{"compound": "yttrium aluminum nitride (YAlN2)", "space_group": "Pm", "system": "in the unit cell of ScAlN2", "method": "GGA-PBEsol", "⟨d_NN⟩ [Å]": 2.054, "average distance from the Y site to its 6 nearest neighbors [Å]": 2.235}
{"compound": "hafnium zirconium silicide (HfZrSi2)", "space_group": "P2_1/c", "system": "uniaxial strain ∥ [001]: +3%, transverse dimensions constant", "method": "GGA-PBEsol", "⟨d_NN⟩ [Å]": 2.581, "distance from hafnium to the closest atom in its first coordination shell [Å]": 2.715, "longest Hf bond length in the first coordination shell [Å]": 2.910}